Q: What does GGA-PBEsol give for Rb2SCl4IBr [I4] (at the lattice parameters of K2SCl4IBr) (remark: without LO-TO splitting)?
A: The top zone-centre optical mode is 338 1/cm.

Q: What does HSE give for Ti2NbIn [Cmmm]?
A: The calculated band gap is 0.00 eV.

Task: estimate the GGA-PBEsol result for AgCuHgSnTe4 [I-4].
Answer: wavenumber of the lowest-lying optical phonon at the Brillouin zone centre (negative if imaginary) 29.06 1/cm

Task: estimate the GGA-PBEsol result for LiHfRhGe [F-43m].
Answer: volume 14.5 Å³/atom

Task: estimate the PET-OMAD-S (machine-learned potential) result for NaBeP [P-6m2].
Answer: bulk modulus B_0 51 GPa

Q: What does PET-OMAD-S (machine-learned potential) give for LaSc2AlN4 [R3m]?
A: The wavenumber of the lowest-lying optical phonon at the Brillouin zone centre (negative if imaginary) is 25.76 1/cm.

Q: What does HISS give for ordered ZnSnP1.5As0.5 [C2]?
A: The m_e* is 0.11 m_0.

Task: estimate the AK13 result for K2RbSc3Te6 [Cm].
Answer: calculated direct gap E_g,dir 1.913 eV

Q: What does PET-OMat-S (machine-learned potential) give for ordered W0.5Mo0.5Al5 [P312] (remark: without LO-TO splitting)?
A: The top zone-centre optical mode is 392 1/cm.

Task: estimate the r²SCAN result for ScTiSi [P4/nmm].
Answer: unit cell dimension a 3.883 Å, length of lattice vector c 7.211 Å, density 3.694 g cm⁻³, mean distance to the closest neighbouring atom 2.729 Å and average bond length from Si to its 9 closest atoms 2.764 Å

Task: estimate the LDA result for CuTa2Sb3 [P-4m2].
Answer: bulk modulus B_0 148 GPa

Q: What does AM05 give for ordered RhBiSe0.75S0.25 [R3] (remark: doubtful: the gap is so narrow that the bands may be inverted)?
A: The reciprocal of the direction-averaged inverse hole effective mass is 0.323 m_0.